Calculated properties

| Crystal | Space group | Case | Theory | Remark | Result |
|---|---|---|---|---|---|
| C interstitial near the 4H-SiC(11-20)/nitrided SiO2 interface | - | interface 2, 0.9 Å deep in a-SiO2, charge +2 bonded to 1 N, charge -2 bonded to 1 H + 1 O + 2 Si | TASK | one site in one model; the defect moves or rebonds away from this site; the same calculation in HSE06 missed its lab check | thermodynamic transition level ε(0/-1) relative to the 4H-SiC valence band maximum 2.38 eV |
| one Zr atom on free-standing monolayer GaSe with one Se vacancy in the upper face | - | - | HSE06+rVV10 on r²SCAN+rVV10 geometries | not checked against measurements; assumes that the spin changes freely; a lower state that displaces an atom of the sheet isn't counted | through-sheet diffusion barrier from the deepest site 2.84 eV |
| Au (gold) | Fm-3m | hafnium on a gold site at a coherent twin boundary (CTB) on (111), bulk site taken as the zero of energy | RPBE on rescaled r²SCAN geometries (VASP) | not checked against measurements | E_seg (hexagonal stacking, 0.0 Å from the fault midplane) 0.032 eV; segregation energy in a cubic-stacked layer 2.4 Å from the fault centre -0.008 eV |
| Si at one Ti site 4.2 Å deep in the TiN(100) slab | - | - | BEEF-vdW on rescaled rev-vdW-DF2 geometries | the same calculation in rev-vdW-DF2 missed its lab check on pure metals; run without spin, though it may be magnetic | formation energy of substitutional Si on the Ti site (referenced to the elemental solids) 3.76 eV |
| NbSi2 (niobium disilicide) | P6_222 | Cr solute, chemical-potential range limited by precipitation of the pure elements or by vacancies forming spontaneously, without other compounds as competing phases | RPBE on r²SCAN geometries | the same calculation in r2SCAN missed its lab check; this route is in doubt | equilibrium activation energy for diffusion by the Nb vacancy mechanism, relative to its most stable site (Nb-rich limit) 8.25 eV; Si-rich equilibrium activation enthalpy of diffusion via V_Nb, with its most stable site as the zero of energy 6.46 eV |
| HCHO* → CH2* + O* on Ru(0001) precovered with 2.9 CH2CHCH2/nm² | - | supercell area of 1.02 nm² | rev-vdW-DF2 | not checked against measurements | reaction energy for separately adsorbed reactants and products -1.01 eV |
| amorphous In-Ga-Zn oxide (In:Ga:Zn = 3:2:1) | - | In atom (bonded to 5 O; to 6 O without the defect; 2.43 Å from the defect) at an O vacancy (charge 0; the missing O was bonded to 2 In, 1 Ga and 1 Zn; nearest metals In at 1.7 Å, Ga at 1.8 Å, Zn at 2.2 Å, In at 2.4 Å and In at 3.4 Å) | r²SCAN | not checked against measurements; a learned potential made the glass; with the core hole its sign may differ | initial-state ΔBE(In 1s) vs. the In mean in the defect-free film -0.05 eV; In 1s binding energy shift without final-state effects, relative to the same atom in the absence of the defect 0.34 eV |
| low-cristobalite SiO2(101) (single-silanol coverage: 4.9 nm⁻²) | - | band of the rock of CH3 bonded to In (mixed with the motion of the slab's own bonds; 3 modes per cell) at the reacting site after the step O-SiMe3* + InMe3 → O-InMe2* + SiMe4 (earlier: SiMe3(NMe2) binds at O-H and loses NMe2 as HNMe2), 1.6 nm² surface cell | GGA-PBEsol | such values missed their lab check in r2SCAN+rVV10; another conformer than in r2SCAN+rVV10; the product may have lower forms; less sure, as it couples to atoms that were held | intensity-weighted band center in the harmonic approximation 719 cm-1 |
| NiAl bicrystal (CsCl structure type) with Ni atoms replaced by Ta at its Σ9 (221)[1-10] symmetric tilt boundary | - | solute coverage of 1.35 nm⁻² | RPBE | not checked against measurements; a lower structure may exist | E_seg at the most stable site vs. the same site type in bulk NiAl (negative if bound) -1.20 eV |
| Co(CH2CHCH2)(CO)3* dissociation into Co(CH2CHCH2)(CO)2* and CO* on Co(0001) | - | - | r²SCAN+rVV10//rev-vdW-DF2 | this method puts whole depositions too far uphill; a ligand is bound by another atom than usual; its magnetic state may differ from rev-vdW-DF2's | reaction energy for separately adsorbed reactants and products -0.36 eV |
| gaseous TaCl4(dmae) | - | name: tetrachloro(2-dimethylaminoethoxo)tantalum | G0W0@ωB97X-D3(BJ)//ωB97X-D3(BJ) | not checked against measurements | BE of occupied level 19 (levels counted from the highest, degeneracies grouped) 17.0 eV; BE of occupied level 20 (levels counted from the highest, degeneracies grouped) 17.7 eV; BE of occupied level 21 (levels counted from the highest, degeneracies grouped) 20.5 eV; BE of occupied level 22 (levels counted from the highest, degeneracies grouped) 22.1 eV; BE of occupied level 23 (levels counted from the highest, degeneracies grouped) 23.8 eV; BE of occupied level 24 (levels counted from the highest, degeneracies grouped) 24.1 eV |
| gas-phase ion-pair formation e⁻ + MgCp(vinyl) → MgCp⁺ + C2H3⁻ + e⁻ | - | - | ωB97M-V//ωB97X-D3(BJ) | not checked against measurements | 0 K thermochemical threshold energy 8.93 eV |
| a shorted capacitor of wurtzite ZnO (0001) between CoAl(110) electrodes | - | 8 cation planes thick, CsCl-type CoAl strained to fit the film, single domain, at the interface that the polarization points away from | r²SCAN+rVV10 | not checked against measurements; an interface reacted | film–electrode spacing, measured from the outermost cations to the first electrode plane 2.37 Å; rumpling of the electrode's first atomic plane 0.50 Å; net Bader charge on the half of the electrode adjacent to the interface 8.06 e/nm²; ⟨q_Bader⟩ of the film's outermost O atoms -1.39 e; maximum vertical offset Δz of the film's O from its outermost cations (positive toward the electrode) 1.20 Å |
| m-hafnium(IV) oxide | - | palladium substituting for hafnium (PdHf), overall spin moment 1 μB when the defect charge is -1, 0 μB when it is -2, metastable arrangement when it is -1 | HSE06 + one-dimensional multiphonon theory | the carrier changes its orbital on the way; the host also self-traps holes; from an extrapolated curve; other routes probably dominate; such values missed their lab check badly, and real capture can be far faster | hole capture cross section by direct multiphonon emission at 150 K for the defect in charge state -2 3e-15 cm² |
| β-Si3N4(0001) with surface densities of 6.0 nm⁻² for NH2 and 6.0 nm⁻² for NH | - | band of the antisymmetric C-H stretch of CH3 bonded to N (the higher in wavenumber of 2 such; 2 modes per cell) at the reacting site after the step N-Hf(NH2)(NMe2)2* + NH3 → N-Hf(NH2)2(NMe2)* + HNMe2 (earlier: Hf(NMe2)4 binds at N-H and loses NMe2 as HNMe2, then NH3 replaces the grafted group's NMe2 with NH2, releasing HNMe2), 1.5 nm² surface cell | r²SCAN+rVV10 | such values missed their lab check in r2SCAN+rVV10; the product may have lower forms | intensity-weighted band center in the harmonic approximation 3065 cm-1; anharmonic frequency (Morse estimate) 2926 cm-1; harmonic vibrational frequency upon H-to-D isotopic substitution 2264 cm-1 |
| reaction Ir(hfac)(CO)2(g) + 5/2 O3(g) → Ir(s) + CF3CHO(g) + 3/2 CF2O(g) + 1/2 CO2(g) + 3 CO(g) + 5/2 O2(g) | - | hfac: hexafluoroacetylacetonate | ωB97M(2) with measured sublimation enthalpies | the same calculation in ωB97M-V missed its lab check | reaction enthalpy at 298 K -7.36 eV |
| hydroxylated alpha-Al2O3 (1-102) carrying 4.1 × 10¹⁴ terminal and 4.1 × 10¹⁴ bridging OH per cm² | - | band of the O-H stretch of OH bonded to Al and Hf (the higher in wavenumber of 2 such; one mode per cell) at the reacting site after the step O-H* + HfCl4 → O-HfCl3* + HCl, 1.2 nm² surface cell | r²SCAN+rVV10 | not checked against measurements; the product may have lower forms | infrared intensity per cell for polarization perpendicular to the surface 7.1 km/mol |
| B1 magnesium monoxide | - | lithium–lithium defect pair (LiMg–LiMg), charge -1, spin 1/2, about C2v symmetry, nucleus: O with 6 Mg at 2.10 to 2.17 Å, 2.78 Å from the atom with the most spin | HSE | HSE06, which gave the structure, may spread the hole too far | p-projected spin magnetization within the atom's PAW sphere 0.093 electrons |
| (100)-oriented orthorhombic Hf0.5Zr0.5O2 on amorphous SiO2 | - | Si atom (bonded to 3 O at 1.53 to 1.56 Å; 2.0 Å from the defect's centre; 5.8 Å into the amorphous SiO2 from the interface) at an O vacancy (charge +2; 5.8 Å into the amorphous SiO2 from the interface) in a stack | HSE06 ΔSCF | atoms' shifts narrowly missed their lab check; one small model of the interface; the alloy is an ordered stand-in; the frozen core made Si's shifts 12% too large in test molecules | Si 2p core-electron binding energy shift (ΔCEBE), zeroed at the interior average of the amorphous SiO2 film without the defect 2.89 eV |
| Ge-site-doped SiGe (F-43m) with 7.3×10²⁰ Zn atoms per cm³ (3.12% of that sublattice) | - | neutral dopants arranged periodically in an ordered alloy, fixed undoped r2SCAN cell, without spin-orbit interaction | HSE06 on r²SCAN geometries | not checked against measurements; the band is ill-defined at some k-points | doped-to-undoped band velocity ratio at the Fermi surface, corrected for supercell band folding 0.98; band-unfolding weight on the Fermi surface 70 %; proportion of the band's wavefunction weight on Zn sites at E = E_F 8.8 %; fraction of the band on the replaced host atom prior to doping, at the Fermi surface 1.9 % |
| 4H-carborundum | P6_3mc | nitrogen–nitrogen defect pair (N_C–N_i), minimum-energy configuration at every charge state | r²SCAN | not checked against measurements | charge-state +1 relaxation volume, Fermi level pinned to the valence band edge 8.4 Å³; relaxation volume for q = +1, E_F at the CBM 8.8 Å³; strain derivative of the defect formation energy, dE_f/dε, for biaxial tension in the (001) plane, q = +1, E_F at the VBM -291 meV/%; lowest slope of formation energy vs. tensile strain among defect orientations, uniaxial stress along [100], charge +1, Fermi level at the valence band maximum -172 meV/%; maximum strain derivative of the defect formation energy over orientations, uniaxial tension along [100], charge state +1, Fermi level at the VBM -5 meV/% |
| H2Se/C54-TiSi2(001), clean surface | - | 0.64 intact molecules per nm² | RPBE | not checked against measurements; the thin slab distorts; the surface is metastable, as it has a lower form; at best metastable, as a reacted form is lower in r2SCAN+rVV10 | ΔE_ads (negative means binding) -0.44 eV |
| rhenium atom replacing tin in a free-standing 1T-SnS2 monolayer | - | - | r²SCAN+rVV10 | a lower bound, as the guest's own compounds aren't counted; not checked against measurements | E_form (neutral, Sn-rich, hcp Re reservoir) 0.70 eV; E_form (neutral, S-rich, hcp Re reservoir) -0.68 eV |
| reaction Rh(C2H4)2(acac)* → Rh(CH3C(O)CHC(CH2)O)(C2H4)2* + H* on Rh(111) precovered with 11.4 Al per nm² | - | 1.57 nm² cell, acac: acetylacetonate | optB88-vdW//rev-vdW-DF2 | the same calculation in rev-vdW-DF2 missed its lab check on clean surfaces' barriers; the layer has a lower arrangement that the search missed; the barrier may be far too high, as the path may not begin at the reactant's lowest pose; the surface itself rearranges; the search may have missed a lower arrangement of the layer | E_a,app (from the gas-phase reactant) -2.80 eV |